crystal & system & theory & remark & Fermi energy measured from the bottom of the conduction band for rigid filling of the undoped host bands with as many electrons [eV] & density of states at EF with the host bands unperturbed and EF shifted to give the same electron concentration [per eV per cm³] \\
\hline
GaP:Se (F-43m, [Se] = 1.5×10²¹ cm⁻³, 6.25% of the P sublattice) & periodic array of neutral dopants, at the undoped r2SCAN lattice, no spin-orbit coupling & TASK on r²SCAN geometries & not checked against measurements & 0.314 & 9.7e+21 \\